RuAl (Pm-3m), (320) surface, unreconstructed, vicinal to (110), second lowest-energy edge termination in PBEsol at midway chemical potentials, whose least coordinated atom is Ru with 8 neighbours, with 0.5 fewer Al atoms per period than the crystal and its terraces would have; RPBE on rescaled PBEsol geometries (remark: not checked against measurements); surface energy (chemical potentials midway between the pure elements' limits): 2.6 J/m²
amorphous InGaZnO4 (cooled at 3 K/ps), Ga atom (neighbours O at 1.80, 1.81 and 1.88 Å; H at 1.61 Å; nearest metal Ga at 3.01 Å; 1.61 Å from the defect) at an O vacancy holding one H (charge +1; as H on metal; the missing O was bonded to 2 In and 1 Ga; nearest metals Ga at 1.8 Å, In at 2.0 Å, In at 2.4 Å, Zn at 3.2 Å and Zn at 3.3 Å); DFT-r2SCAN (remark: such values missed their lab check; a learned potential made the glass); quadrupole coupling C_Q of ⁷¹Ga: -16.3 MHz; field-gradient asymmetry η: 0.47
wurtzite-type GaN with zinc substituted on 8.33% and silicon on 8.33% of the cation sites, (0001)-oriented film at +2% biaxial strain, single Ga$_{40}$Zn$_{4}$Si$_{4}$N$_{48}$ special quasirandom structure; r²SCAN+rVV10; mean Born effective charge of Ga (perpendicular to c): 2.68 e; mean Born effective charge of Ga (along c): 2.79 e; mean Born effective charge of Zn (perpendicular to c): 1.92 e; mean Born effective charge of Zn (along c): 2.03 e; mean Born effective charge of Si (perpendicular to c): 3.17 e; mean Born effective charge of Si (along c): 3.27 e
a-SiOCN containing 11 at.% H (Si$_{40}$O$_{40}$N$_{18}$C$_{10}$H$_{14}$ cell), reaction Si-N + HF → Si-F + H-N of one molecule with one Si-N bond, single representative site, d(Si–N) = 1.72 Å, attacked Si coordination: 2 O + 2 N, leaving N coordination: 3 Si, ∠Si–N–Si = 118° and 118° to the breaking bond; rev-vdW-DF2 on r²SCAN+rVV10 geometries (remark: not checked against measurements; the glass is a bond-switching model); energy of the molecule beside the bond before it reacts (relative to the free gas and the empty glass): -0.18 eV
polar orthorhombic (Pca21) ZrO2 with Ti on 12.5% of the cation sites, (111) film at 0% biaxial strain, one quasi-random Zr28Ti4O64 cell, single domain, axis 1 the long one and 3 along the polarization as counted from fluorite; DFT-r2SCAN (remark: not checked against measurements); piezoelectric constant d33,f of a clamped film (along its normal): -6.93 pm/V
the reaction Rh(acac)2* + H* → Rh(acac)* + Hacac* on Rh(211), Hacac: acetylacetone (enol), acac: acetylacetonate; rev-vdW-DF2 (remark: this method puts whole depositions too far uphill); reaction energy (each species adsorbed separately): -0.17 eV
bare (100)-oriented silicon surface with asymmetric dimers in a primitive (2×2) pattern, Al atom (bonded to C and 2 Cl, and to Si of the surface) of intact adsorbed AlMeCl2, θ = 0.85 nm⁻²; PBEsol ΔSCF on r²SCAN+rVV10 geometries (remark: not checked against measurements; at best metastable, as a reacted form is lower); core-level Al 2p3/2 binding-energy shift (relative to Al bonded to C and 2 Cl in gaseous AlMeCl2): -2.19 eV
gaseous Ru(C2H4), name: (ethylene)ruthenium; ωB97M-V//ωB97X-D3(BJ) (remark: the singlet is spin-contaminated, so the true gap is probably about twice this); electronic energy of the singlet relative to the triplet: 0.31 eV